the Ruddlesden–Popper KLaTiO4(1 0 0) surface (film 5.7 angstroms in thickness) was studied in hybrid DFT (HSE06), where its E_vac − E_CBM equals 1.23 eV. The (11-20) surface of CuPt-ordered In2AsSb (space group R3m) (6.7 Å film) was studied in DFT-PBEsol, where its E_vac − E_CBM equals 4.54 eV. the HfSnO4(0 1 0) surface (space group P21/m) (film 3.5 angstroms in thickness) was studied in DFT-PBEsol, where its E_vac − E_CBM equals 4.94 eV. Within LDA+U, the ZnGeN2(11-20) surface (space group R3m) (film 4.8 angstroms in thickness) is found to have an E_vac − E_CBM of 5.50 eV. Within DFT-PBEsol, an atomically thin sheet of Sb2SeTe2 is found to have an E_vac − E_CBM of 4.35 eV. Within WC, the (100) surface of γ-P3N5 (space group Imm2) (3.9 Å film) is found to have an E_vac − E_CBM of 4.79 eV. Within HSE06@PBE, an atomically thin sheet of BeCl2 (space group P-3m1) (N = 2 layers) is found to have an E_vac − E_CBM of 1.23 eV. The (10-10) surface of wurtzite GaAs (space group P63mc) (7.0 Å film) was studied in HSE06@PBE, where its E_vac − E_CBM equals 3.70 eV. In experiments on GaAs (F-43m), the electron affinity is 4.06 eV (single crystal, n-type, net donors 1e16 cm-3). A thin film exposing the (11-20) face of ordered Cd0.5Hg0.5S (t_film ≈ 8 Å, surface ∥ parent {110}_cubic, outermost S → Te) was studied in RPBE+D3, where its E_vac − E_CBM equals 3.98 eV. Within HSEsol, an atomically thin sheet of CdI2-type SnSe2 (N = 5 layers) is found to have an E_vac − E_CBM of 5.31 eV. In experiments on SnSe2 (P-3m1), the electron affinity is 5.18 eV (n-type). Within rev-vdW-DF2, an atomically thin sheet of 10H-PbI2 (space group P3m1) (N = 2 layers) is found to have an E_vac − E_CBM of 4.06 eV. Within WC, the B3As2Sb(11-20) surface (space group P3m1) (film 7.0 angstroms in thickness) is found to have an E_vac − E_CBM of 4.55 eV. Within HSE06@PBE, the (010) surface of Cs2O6BrCl (space group Cm) (9.6 Å film) is found to have an E_vac − E_CBM of 1.75 eV. A sheet of CdCl2-type CdBr2 (space group R-3m) (3 layers) was studied in HSEsol, where its E_vac − E_CBM equals 3.99 eV. the zinc blende CdS(1 1 0) surface (space group F-43m) (film 18.6 angstroms in thickness) was studied in WC, where its E_vac − E_CBM equals 4.71 eV. In experiments on CdS (P63mc), the electron affinity is 4.5 eV (n-type). Within DFT-PBE, a thin film exposing the (110) face of MgO (t ≈ 8 Å, outermost Mg atoms replaced with Cd) is found to have an E_vac − E_CBM of 4.27 eV.